Sb₂Hf₂O₇ [Fd3̄m] by PBEsol -> density 8.093 g/cm³, mean distance to the nearest neighbour 2.127 Å, lattice constant a 10.54 Å, mean distance from the Hf site to its 6 nearest neighbours 2.069 Å
rock-salt NbC [Fm-3m] by PBE -> density 7.731 g/cm³, mean distance to the nearest neighbour 2.242 Å, lattice constant a 4.484 Å, mean distance from the Nb site to its 6 nearest neighbours 2.242 Å [observed: density 7.78 g/cm³ (B1 (rock salt)), a = 4.458 Å (fcc)]
CuCaGeSe₃ [P6̄] by PBE -> density 4.765 g/cm³, mean distance to the nearest neighbour 2.558 Å, lattice constant a 6.664 Å, lattice constant c 3.743 Å, mean distance from the Cu site to its 6 nearest neighbours 2.692 Å
lithium niobite [P3m1] by PBE -> density 5.360 g/cm³, mean distance to the nearest neighbour 2.075 Å, lattice constant a 2.918 Å, lattice constant c 22.16 Å
In4GaBN6 [Cm] by r2SCAN -> density 6.778 g/cm³, mean distance to the nearest neighbour 1.870 Å, lattice constant a 5.764 Å, lattice constant b 10.02 Å, lattice constant c 5.294 Å, β of the conventional cell 90.02 °
calcium titanium vanadium oxide Ca₂TiVO₆ [P4/mmm] by PBEsol -> density 4.161 g/cm³, mean distance to the nearest neighbour 2.048 Å, lattice constant a 3.796 Å, lattice constant c 7.614 Å, mean distance from the V site to its 6 nearest neighbours 1.891 Å
InScTe₂H₂ [Pmm2] by PBEsol -> density 6.171 g/cm³, lattice constant a 3.498 Å, lattice constant b 4.001 Å, lattice constant c 8.017 Å
Zn₂PbPSb [P4mm] by PBE -> density 6.279 g/cm³, mean distance to the nearest neighbour 2.718 Å, lattice constant a 4.082 Å, lattice constant c 7.789 Å, mean distance from the Sb site to its 4 nearest neighbours 2.721 Å
barium aluminum lead oxide BaAl₂PbO₆ [I4̄2m] by PBEsol -> density 7.330 g/cm³, mean distance to the nearest neighbour 2.042 Å, lattice constant a 5.405 Å, lattice constant c 7.668 Å, mean distance from the Pb site to its 4 nearest neighbours 2.235 Å
indium aluminum antimonide InAl₂Sb₃ [P3m1] by PBEsol -> density 4.765 g/cm³, mean distance to the nearest neighbour 2.691 Å, lattice constant a 4.444 Å, lattice constant c 10.88 Å, mean distance from the Sb site to its 4 nearest neighbours 2.722 Å
La2RuAlO6 [P4/mmm] by PBE -> density 7.034 g/cm³, mean distance to the nearest neighbour 2.079 Å, lattice constant a 3.900 Å, lattice constant c 7.789 Å, mean distance from the Ru site to its 6 nearest neighbours 1.979 Å
PtCuIr intermetallic [F4̄3m] by PBEsol -> density 16.50 g/cm³, mean distance to the nearest neighbour 2.451 Å, lattice constant a 5.661 Å, mean distance from the Ir site to its 4 nearest neighbours 2.451 Å